First-principles data

Calculations on CsKAs₂F₈ (C2) with HSE06 hybrid DFT (remark: doubtful: it includes the strain energy of another functional's geometry) yield an energy of mixing from CsAsF4 and KAsF4 in the C2 structure of 1.301 meV/atom.